Calculated properties

[DFT-LDA] Ruddlesden-Popper Ca5Sn4O13, stress-free, space group Cmc21, the ideal Ruddlesden-Popper cell's axes a ≤ b (remark: not checked against measurements): average bond angle at the anions bridging octahedra = 145.0 °, maximum lattice angle deviation from 90° = 2.0 °
[r2SCAN+rVV10] perovskite SrTiO3:Ca,Hf (6 Ca_Sr + 6 Hf_Ti per 8 f.u.), SG P1, 1 SQS cell, unstressed, pc axes a ≤ b ≤ c (remark: not checked against measurements; the perovskite cell's tilts and polarity may come from its cation order): average bond angle at the anions bridging octahedra = 150.4 °, maximum lattice angle deviation from 90° = 1.2 °
[r2SCAN+rVV10] perovskite CaTiO3 with 1 Bi and 1 Na both substituting for Ca per 8 formula units, configuration: lowest-energy found, stress: none, space group: Pm, axes: pseudocubic (a ≤ b ≤ c) (remark: not checked against measurements; the perovskite cell's tilts and polarity may come from its cation order): average bond angle at the anions bridging octahedra = 154.3 °, maximum lattice angle deviation from 90° = 1.0 °